Task: estimate the DFT (r2SCAN) result for CoNi2Pt2Pd (I-4m2).
Answer: volumetric mass density 14.21 g/cm^3, average nearest-neighbour interatomic distance 2.598 Å, a 3.723 Å, lattice parameter c 22.70 Å, mean Pt–neighbor distance (12 nearest neighbors) 2.650 Å and mean Ni–neighbor distance (12 nearest neighbors) 2.650 Å

Task: estimate the SG4 result for Ag substituting for Pd in V2CoPd (P4/mmm) (1 in 8) (remark: doubtful: it includes the strain energy of another functional's geometry).
Answer: ΔE_sub 1.2 eV

Q: What does DFT-PBEsol give for Ti5Ni7(10-10) surface (P-3m1) (8.2 Å film)?
A: The calculated electronic band gap is 0.0 eV.

Task: estimate the PET-OMAD-S (machine-learned potential) result for a neutral selenium vacancy defect (v_Se) (next to 1 Mg and 3 Zn) in Mg2Zn4S3Se3 (Cm) (48-atom cell, from the pure elements).
Answer: ΔE_f 3.4 eV

Task: estimate the MACE-MPA-0 (machine-learned potential) result for AlVO4 (F-43m).
Answer: Voigt–Reuss–Hill shear modulus 21.28 GPa, Hill-averaged Young's modulus 59.36 GPa, second-order elastic constant C11 112.0 GPa, second-order elastic constant C12 84.89 GPa, second-order elastic constant C44 28.78 GPa and Hill-averaged Poisson ratio 0.395

Q: What does DFT-PBEsol give for ordered HgSe0.2Te0.8(100) surface (I-4) (15.3 Å film)?
A: The surface energy γ is 0.3 J/m2.

Q: What does rSCAN give for a 2D slab of Y2CI2 (R-3m) (1 layer)?
A: The effective mass of electrons is 0.34 m₀.

Q: What does DFT-PBEsol give for ordered Ba0.5Sr0.5O(11-20) surface (P-6m2) (5.5 Å film)?
A: The IP is 2.3 eV.

Q: What does rVV10 give for La2Au4GaSi3 (P-4m2)?
A: The D(E) averaged from about 0.4 eV below to about 0.4 eV above E_F is 0.371 states/eV per atom.

Q: What does WC give for a neutral zinc vacancy defect (v_Zn) in RbTlZn2Sb2 (P-3m1) (24-atom cell) (remark: doubtful: the moment doesn't fit the electron count, so bands are partly filled on this k-mesh)?
A: The calculated widest DOS gap near the Fermi level E_F is 0.298 eV and the calculated HOMO-LUMO energy gap ΔE_HL is 0.000 eV.

Task: estimate the PET-OMat-S (machine-learned potential) result for the (110) surface of MgCo3Al2 (P4/mmm) (4.0 Å film).
Answer: surface energy γ 1.7 J/m2

Task: estimate the DFT-PBEsol result for tolovkite (IrSbS) (P213).
Answer: enthalpy of formation -0.5 eV/atom

Q: What does DFT (LDA) give for BiSbSe2Te (P21/m)?
A: The volume is 28 Å³/atom.

Task: estimate the MACE-MPA-0 (machine-learned potential) result for ordered PdPtNi2Si0.5Ge1.5 (Pm).
Answer: enthalpy of formation -0.5 eV/atom

Q: What does PET-OMat-S (machine-learned potential) give for Ca2AlSi(010) surface (Amm2) (15.5 Å film)?
A: The surface energy γ is 0.8 J/m2.

Q: What does DFT (r2SCAN) give for a (110) surface slab of Cs2RbScF6 (about 13 Å thick (on the ordered crystal's own axes), with H for the outermost F)?
A: The IP is 4.8 eV.

Q: What does DFT-PBEsol give for KTlI2(11-20) surface (R-3m) (4.9 Å film)?
A: The IP is 5.4 eV.

Task: estimate the DFT-PBEsol result for NbNiGe(010) surface (Pnma) (7.5 Å film).
Answer: work function Φ 4.6 eV

Task: estimate the SOGGA result for a chlorine-on-carbon substitution (Cl_C) (site 4 of 4) in ordered Ta1.75Nb0.25C (P3m1) (1 in 16) (remark: doubtful: it includes the strain energy of another functional's geometry).
Answer: ΔE_sub 4.2 eV

Task: estimate the hybrid DFT (HSE06) result for BaSrHfS4 (I4mm).
Answer: volume 27 Å³/atom

Q: What does optB86b-vdW give for a 2D slab of ZrSeTe (P63mc) (3 layers)?
A: The work function Φ is 5.0 eV.

Task: estimate the hybrid DFT (HSE06) result for Sc2CuGa3(11-20) surface (P3m1) (8.4 Å film) (remark: doubtful: it includes the strain energy of another functional's geometry).
Answer: surface energy γ 1.5 J/m2

Task: estimate the DFT (r2SCAN) result for a tellurium-on-selenium substitution (Te_Se) (next to 1 Cd and 3 Hg) in Cd2HgSSe2 (P3m1) (1 in 8).
Answer: calculated widest DOS gap near the Fermi level E_F 0.295 eV and calculated HOMO-LUMO energy gap ΔE_HL 0.295 eV

Task: estimate the hybrid DFT (HSE06) result for CuCd2GaS4 (I-42m).
Answer: calculated electronic band gap 1.9 eV